crystal & symmetry & system & theory & remark & result \\
\hline
TaMoS$_4$ & Pm, #6 & - & PBE+D3(BJ) & - & density of states within about 0.2 eV of the Fermi level 0.441 states/eV per atom \\
PtSbSe$_3$ & C2/m, #12 & - & vdW-DF2 & - & density of states within about 0.2 eV of the Fermi level 0.493 states/eV per atom \\
CoNiSi2 & Pmc21 & at 6 GPa & DFT-PBE & - & density of states within about 0.2 eV of the Fermi level 0.331 states/eV per atom \\
NbCrMo & P3m1, #156 & - & DFT-PBEsol & - & density of states within about 0.2 eV of the Fermi level 0.594 states/eV per atom; mean Fermi velocity 6.368 10⁵ m/s \\
TaMoN$_2$ & P$\bar{3}$m1, #164 & - & PW91 & - & density of states within about 0.2 eV of the Fermi level 0.398 states/eV per atom; mean Fermi velocity 6.076 10⁵ m/s \\
TiCo & Pm$\bar{3}$m, #221 & - & DFT (r2SCAN) & - & density of states within about 0.2 eV of the Fermi level 0.605 states/eV per atom; mean Fermi velocity 4.168 10⁵ m/s; spin polarisation near the Fermi level 64.72 %; largest spin moment on one atom 1.364 μB \\
CoFe$_2$ & Cmmm, #65 & with the lattice vectors of CoAl$_2$ & DFT (LDA) & - & density of states within about 0.2 eV of the Fermi level 0.552 states/eV per atom; spin polarisation near the Fermi level -27.86 %; largest spin moment on one atom 2.671 μB \\
NbWMoS$_6$ & - & 2D sheet & DFT (r2SCAN) & - & density of states within about 0.2 eV of the Fermi level 0.321 states/eV per atom \\
MoReTe$_4$ & P$\bar{6}$m2, #187 & pressure: 3 GPa & PBE+D3(BJ) & - & density of states within about 0.2 eV of the Fermi level 0.579 states/eV per atom; largest spin moment on one atom 0.000 μB \\
GeSiCSn & R3m, #160 & - & DFT-PBEsol & - & density of states within about 0.2 eV of the Fermi level 0.357 states/eV per atom; mean Fermi velocity 8.397 10⁵ m/s \\
hcp titanium & - & - & DFT-PBEsol & - & density of states within about 0.2 eV of the Fermi level 1.067 states/eV per atom; mean Fermi velocity 2.747 10⁵ m/s \\
purple plague (AuAl$_2$) & Fm$\bar{3}$m, #225 & +1% uniaxial deformation along [111], cell otherwise fixed & LDA (VWN) & - & density of states within about 0.2 eV of the Fermi level 0.308 states/eV per atom; mean Fermi velocity 10.85 10⁵ m/s \\
Sn$_3$Bi$_2$ & P$\bar{3}$m1, #164 & with the lattice vectors of Pb$_3$Bi$_2$ & DFT (r2SCAN) & doubtful & density of states within about 0.2 eV of the Fermi level 0.420 states/eV per atom \\
Sn$_2$PbSi & R3m, #160 & +2% uniaxial deformation along [0001], cell otherwise fixed & DFT (r2SCAN) & - & density of states within about 0.2 eV of the Fermi level 0.103 states/eV per atom; energy relative to the unstrained cell 3.463 meV/atom; uniaxial stress, positive in tension 1.676 GPa \\
WMoRu$_6$ & P$\bar{6}$m2, #187 & uniaxial strain ∥ [0001]: -1% & DFT-PBE & - & density of states within about 0.2 eV of the Fermi level 1.039 states/eV per atom; energy relative to the unstrained cell 2.345 meV/atom; uniaxial stress, positive in tension -5.004 GPa \\
La$_2$Sb & I4/mmm, #139 & (001) biaxial strain, ε = +1.6% & DFT-PBEsol & - & density of states within about 0.2 eV of the Fermi level 1.373 states/eV per atom; energy relative to the unstrained cell 4.754 meV/atom; mean in-plane stress, positive in tension 1.542 GPa \\
ZrMoN2 & P-3m1 & +1% biaxial strain in the (0001) plane & DFT-PBE & doubtful & density of states within about 0.2 eV of the Fermi level 0.364 states/eV per atom \\
NbW$_2$ & Fmmm, #69 & - & DFT (r2SCAN) & - & density of states within about 0.2 eV of the Fermi level 0.426 states/eV per atom; mean Fermi velocity 8.105 10⁵ m/s \\
Ba$_2$SrSi$_6$ & P$\bar{3}$m1, #164 & (10$\bar{1}$0) biaxial strain, ε = +1.5% & DFT (LDA) & - & density of states within about 0.2 eV of the Fermi level 0.294 states/eV per atom \\
rock salt carborundum & Fm$\bar{3}$m, #225 & - & PBE+D3(BJ) & - & density of states within about 0.2 eV of the Fermi level 0.134 states/eV per atom; energy relative to the P63mc structure 665.9 meV/atom \\
Ta$_3$NbC$_4$ & Pmmm, #47 & - & DFT (r2SCAN) & doubtful & density of states within about 0.2 eV of the Fermi level 0.301 states/eV per atom \\
ZrWTe$_8$ & P422, #89 & - & DFT-PBE & - & density of states within about 0.2 eV of the Fermi level 0.305 states/eV per atom; shear modulus (Hill average) 19.45 GPa; Young's modulus (Hill average) 48.38 GPa; elastic constant C11 69.88 GPa; elastic constant C12 14.97 GPa; elastic constant C13 9.61 GPa \\
Mn$_2$SSe & P3m1, #156 & (10$\bar{1}$0) biaxial strain, ε = +1.6% & TPSS & not the ground state; doubtful & density of states within about 0.2 eV of the Fermi level 0.160 states/eV per atom; spin polarisation near the Fermi level -29.97 % \\
TiVMnRu & P4mm, #99 & - & DFT (r2SCAN) & - & density of states within about 0.2 eV of the Fermi level 0.254 states/eV per atom; mean Fermi velocity 4.592 10⁵ m/s \\